Simulation summary

When Hg2Cd3S2Te3 (space group R3m, no. 160) is calculated with Stillinger-Weber (force field), the atomic volume is 30.0 Å³/atom.